DFT results

crystal; symmetry; case; theory; remark; result
trimethylsilyl-passivated SiO2 (101) surface (α-cristobalite model) with 2.4 ≡Si-O-SiMe3 and 2.4 OH per nm²; -; etch step (*O)Si(CH3)3 + HBr(g) → (*O)SiBr(CH3)2 + CH4(g) (HBr replacing CH3), 1.63 nm² surface cell; transition-state theory on HSE06-D3(BJ)//r2SCAN+rVV10; r2SCAN+rVV10 missed its lab check on barriers; "log10 of the rate of crossing the barrier in s⁻¹ (from the gas at 1 Torr, per free site, 25 °C) -16.3; log10 of the rate of crossing the barrier in s⁻¹ (from the gas at 1 Torr, per free site, 250 °C) -8.3; log10 of the rate of crossing the barrier in s⁻¹ (from the gas at 1 Torr, per free site, 600 °C) -3.9; log10 of the rate constant of crossing the barrier in s⁻¹ (from the adsorbed state, 25 °C) -11.8; log10 of the rate constant of crossing the barrier in s⁻¹ (from the adsorbed state, 250 °C) -1.3; log10 of the rate constant of crossing the barrier in s⁻¹ (from the adsorbed state, 600 °C) 4.1"
H2O(ads) on clean Ni(111); -; molecular adsorption, coverage 1.20 nm⁻²; r2SCAN+rVV10; this method missed its lab check; adsorption energy (negative if bound) -0.59 eV
substitutional fluorine impurity (F_O) in amorphous In-Ga-Zn-O of composition In:Ga:Zn = 3:1:2; -; averaged over sites, E_F = CBM, ½F2 and ½O2 references; DD-PBE0; "a learned potential made the glass; not checked against measurements; some sites trap no further electrons; some of its traps are shallow in r2SCAN, and may ionise in a larger cell"; formation energy (charge -1) 0.33 eV
the gas-phase reaction CH3CH2OH + SiH(NH2)3 → H2 + Si(NH2)3(OCH2CH3); -; "second reactant: a molecular model of a hydride on nitride; surface modeled: silicon nitride"; PBE0-D3(BJ)//ωB97X-D3(BJ); not checked against measurements; activation enthalpy at 298 K (from separated reactants, singlet path) 94.6 kJ/mol
L12 Al3Sc; Pm-3m; Sc on Al's site; r²SCAN; not checked against measurements; "relaxation volume 11.7 Å³; slope of the formation energy with tensile biaxial strain in the (001) plane (minimum over orientations) -112 meV/%; slope of the formation energy with tensile biaxial strain in the (001) plane (maximum over orientations) -102 meV/%; slope of the formation energy with tensile strain under uniaxial stress along [100] (minimum over orientations) -51 meV/%; slope of the formation energy with tensile strain under uniaxial stress along [100] (maximum over orientations) -42 meV/%"
niobium; Im-3m; free-standing wire, 1.97 nm across and running along [111],, 48-atom repeat unit; r²SCAN; -; "mean change in bond length on relaxing from the ideal cut -1.3 %; largest distance between nuclei across the wire 18.4 Å"
IGZO; P2/m; interstitial hydrogen atom complexed with a vacant indium site, Ga and Zn ordered in rows, charge -2, Cs symmetry, local vibrational mode: the 2nd highest of 3, a bend or wag of H across its bond to O; r²SCAN; -; isotope shift of the harmonic wavenumber (¹⁸O in place of ¹⁶O at an O 0.98 Å from the defect's H) -4.0 cm-1
Si(110), with one H on each top Si atom; -; reaction Si-H* + SiHCl3 → Si-SiHCl2* + HCl, 1.25 nm² cell, gas at 10 Pa; transition-state theory on HSE06-D3(BJ)//r2SCAN+rVV10; "r2SCAN+rVV10 missed its lab check on sticking probabilities; with estimated vibrations"; "log10 of the net rate per site in s⁻¹, ignoring competing reactions (150 °C) -25.2; log10 of the net rate per site in s⁻¹, ignoring competing reactions (250 °C) -20.3; log10 of the net rate per site in s⁻¹, ignoring competing reactions (350 °C) -17.0; log10 of the net rate per site in s⁻¹, ignoring competing reactions (450 °C) -14.6"
bare (0001) face of ruthenium; -; "(cyclopentadienyl)tris(dimethylamido)hafnium adsorbed on a full inhibitor layer of ethanethiol (bound by EtSH → C2H5S* + ½ H2; 6.3 per nm²), 1.57 nm² supercell"; transition-state theory on r2SCAN+rVV10; "not checked against measurements; with estimated vibrations"; log10 of the rate constant of molecular desorption in s⁻¹ (150 °C) 11.8
B substituting for Si at the coincidence interface of B20 CoSi(001) with O-terminated α-quartz SiO2(0001); -; one solute atom per 1.54 nm², matched at 8:7 surface cells, rotated by 0°, SiO2 strained by 2.9% and 1.8%; r²SCAN; "not checked against measurements; an idealized interface, with no sites tried inside the SiO2; the partner has distorted; the host has moments that may be an artifact; the interface was relaxed in a higher electronic state; the conductor would break within itself first; the fracture surfaces are metastable; the bare oxygen-rich face may have a lower form"; free-surface segregation energy from a substitutional site in bulk CoSi (negative if bound) (solute on the CoSi fracture surface) -1.45 eV
an adlayer of CH3 on Mo(321); -; 1.11 nm² cell; r2SCAN+rVV10//rev-vdW-DF2; the surface itself rearranges; "mean adsorption energy per adsorbate (negative if bound) (12.6 per nm²) -1.83 eV; mean adsorption energy per adsorbate (negative if bound) (13.5 per nm²) -1.71 eV"
bare Ir(111); -; ordered monolayer of the phosphonic acid C12H27O3P (R-PO(OH)2 → RPO3H* + ½ H2, R = dodecyl), 4.49 molecules per nm², 2 per cell; rev-vdW-DF2; this kind of calculation missed its lab check; monolayer thickness (from the uncoated surface's top atom to the molecules', not counting H) 14.7 Å
bixbyite indium oxide; Ia-3; interstitial oxygen complexed with substitutional gallium on the indium site, charge 0, on the In site with 6 O at 2.13 to 2.23 Å, atom: In with 7 O at 2.15 to 2.27 Å, 2.3 Å from the defect; HSE06 ΔSCF on r2SCAN geometries; such values missed their lab check, which had only other elements; "core-level In 3d binding-energy shift (relative to the same site in the perfect crystal) 0.01 eV; core-level In 3d binding-energy shift (relative to the mean over In's sites in the perfect crystal) 0.03 eV"
gas-phase reaction In(OiPr) → In(OH) + propene; -; -; transition-state theory on ωB97M-V//PBE0-D3(BJ); not checked against measurements; "log10 of the high-pressure rate constant in s⁻¹ (200 °C) -15.3; log10 of the high-pressure rate constant in s⁻¹ (300 °C) -10.3; log10 of the high-pressure rate constant in s⁻¹ (400 °C) -6.7"
Hf0.5Zr0.5O2 in the tetragonal P42/nmc structure with Ga replacing 12.5% of the cations, charge-balanced by vacancies on 3.12% of the O sites; -; zero external stress, random alloy modelled by one Hf14Zr14Ga4O62 SQS; r2SCAN+rVV10; the tetragonal cell is distorted, and is tetragonal only on average; "mean Bader charge of Ga 1.98 e; mean Bader charge of Hf 2.73 e; mean Bader charge of Zr 2.69 e; mean Bader charge of O -1.35 e"
aluminum; Fm-3m; unsupported (111) film with a thickness of 2.99 nm, made, 13 ML, T = 300 K, I ∥ [10-1]; r²SCAN; not checked against measurements; "ballistic conductance per width (Fermi level shifted by -0.2 eV) 45.2 G₀/nm; ballistic conductance per width (Fermi level shifted by -0.1 eV) 42.7 G₀/nm; ballistic conductance per width (Fermi level shifted by +0.1 eV) 44.1 G₀/nm; ballistic conductance per width (Fermi level shifted by +0.2 eV) 46.1 G₀/nm"